Calculations on two-step iridium thermal ALD on an Ir(111) substrate with an Ir(hfacac)(CO)2–CH3CH2OH pulse sequence (doses: 10 Pa for 2 s then 100 Pa for 10 s, with 5 s purges, hfac: hexafluoroacetylacetonate) with a mean-field microkinetic model on RPBE//rev-vdW-DF2 (worse than guessing on published processes) (remark: this model missed its lab check; the model has no sink for the precursor's carbon, so any that stays limits growth; no growth of Ir, with solid C favoured; that may be false, as this functional puts deposition too far uphill) yield a net Ir growth per cycle at 400 °C of 0.00 atoms/nm².